First-principles data

[r2SCAN+rVV10] AlTl2LiF6 [Fm-3m]: density = 7.01 g/cm³, energy above competing phases = 19 meV/atom, cohesive energy = 4.54 eV/atom
[HSE06] Mg5SiAs2 [I-4m2]: calculated least direct gap = 1.50 eV